When the (11-20) AlScLa2O6 surface (No. 148) (film thickness 11.1 Å) is calculated with r²SCAN (remark: doubtful: it includes the strain energy of another functional's geometry), the surface energy is 1.26 J m-2. When the (11-20) PdCo surface (No. 166) (film thickness 8.0 Å) is calculated with GGA-PBE, the surface energy is 1.65 J m-2. When the (1 1 0) ferroelectric NaNO2 surface (film thickness 6.1 Å) is calculated with revTPSS (remark: doubtful: it includes the strain energy of another functional's geometry), the surface energy is 0.08 J m-2. We ran rev-vdW-DF2 on the (0 0 1) Nb2TaCN2 surface (No. 71) (film thickness 18.9 Å) (remark: doubtful: it includes the strain energy of another functional's geometry) and found that its surface energy is 2.10 J m-2.